Computed values

## am-InGaZnO<sub>4</sub>, O atom (bonded to 1 In, 1 Ga and 1 Zn; 3.98 Å from the defect) at an O vacancy holding one H (charge -1; as H on metal; the missing O was bonded to 2 In and 1 Zn; nearest metals In at 2.0 Å, In at 2.1 Å, Zn at 2.4 Å, Ga at 2.8 Å and Ga at 2.9 Å)
r2SCAN results
remark: such values missed their lab check; a learned potential made the glass; metals trap two of the electrons, and in HSE06 such forms are almost never as stable as charge +1
C_Q(¹⁷O): 4.34 MHz
EFG asymmetry parameter η: 0.08